According to MS-PBEl, Fe₂MnNi (space group Fm3̄m) (with the lattice vectors of Fe₂MnPt) has a net magnetic moment of 2.52 μB/atom.
According to LDA, MnIr3 (space group Pm-3m) has a net magnetic moment of 0.47 μB/atom.
At the HSE06 level, AgO₃Pr (space group R3̄c) shows a net magnetic moment of 0.36 μB/atom.
At the PBEsol level, a two-dimensional crystal of ClFeO (remark: not the ground state) shows a net magnetic moment of 1.29 μB/atom.
At the WC level, BFe₂ (space group I4/mcm) (+2.4% (001) biaxial strain) shows a net magnetic moment of 1.13 μB/atom. Experimentally, unstrained BFe2 (CuAl2 type, I4/mcm) has a saturation moment per atom of 1.27 μB.
At the r2SCAN+rVV10 level, ClCrMoS₄ (space group P4/nmm) shows a net magnetic moment of 0.00 μB/atom.
At the HSE06 level, YMn3Al3GaO12 (space group R-3) (spins 120° order) shows a net magnetic moment of 0.00 μB/atom.
At the WC level, CoNi₄Pd (space group Pmmm) shows a net magnetic moment of 0.80 μB/atom.
At the PBEsol level, BaMn₂PSb (space group I4mm) (collinear AFM, moments changing sign from one (100) plane to the next) shows a net magnetic moment of 0.00 μB/atom.
According to r²SCAN, Cu3RuF7 (space group Cm) has a net magnetic moment of 0.18 μB/atom.
At the PBEsol level, Fe₂GeMn₄Si (space group P4̄m2) (ε_biax = -3.6% in the (001) plane, all other strains zero) shows a net magnetic moment of 0.51 μB/atom.
According to HSE06, Cl₂Cu (space group P2₁/c) has a net magnetic moment of 0.33 μB/atom.
At the PBE+U level, KNi4O5F (space group Cmmm) shows a net magnetic moment of 0.46 μB/atom.
At the r²SCAN level, CoCu₅Pd₃ (space group Imm2) (at 20 GPa) (remark: doubtful: the run may have ended in a false, metastable or unconverged electronic or spin state) shows a net magnetic moment of 0.26 μB/atom.
At the PBEsol level, C₂CoGd (space group Cc) shows a net magnetic moment of 1.75 μB/atom.
According to LDA, CoO₆PSr₂ (space group Fm3̄m) has a net magnetic moment of 0.40 μB/atom.
According to PBEsol, Cd₅FeY (space group P4/mmm) (with the lattice vectors of YFeIn₅) has a net magnetic moment of 0.00 μB/atom.
According to WC, Ba₃O₉Rh₂Sr (space group P3̄m1) has a net magnetic moment of 0.27 μB/atom.
According to r²SCAN, MnIn12 (space group Im-3) (at 1 GPa) has a net magnetic moment of 0.29 μB/atom.
At the TM level, Y2Mo2O7 (space group Fd-3m) shows a net magnetic moment of 0.36 μB/atom.
At the HISS level, Ag₂BaCu₂EuGe₄ (space group C222) (+1% [001] uniaxial strain) shows a net magnetic moment of 0.70 μB/atom.
At the SCAN level, AgCo₄Cu (space group P4/mmm) shows a net magnetic moment of 1.20 μB/atom.
At the PBEsol level, F₆MgMnRb₂ (space group Fm3̄m) (collinear AFM, moments changing sign from one (001) plane to the next) shows a net magnetic moment of 0.00 μB/atom.
At the TASK level, LiO₆RuY₂ (space group C2/m) shows a net magnetic moment of 0.30 μB/atom.